Computed values

DFT-LDA predicts that anatase TiO2 co-doped with 4 Zn and 8 Ta on Ti sites per 12 formula units (lowest arrangement found, stress-free, space group P-1, the ideal anatase cell's axes a ≤ b) (remark: the same calculation in PBEsol on the r2SCAN+rVV10 structure missed its lab check) has an optical permittivity along a of 4.91, an optical permittivity along b of 5.03 and an optical permittivity along c of 4.63.
PBEsol on r2SCAN+rVV10 geometries gives perovskite-phase CaTiO3 with Na occupying 2 of the Ca sites and Ta occupying 2 of the Ti sites in 8 formula units (one quasi-random cell, stress-free, space group P1, pseudocubic axes a ≤ b ≤ c) (remark: this method missed its lab check) an optical permittivity along a of 5.88, an optical permittivity along b of 5.87 and an optical permittivity along c of 5.67.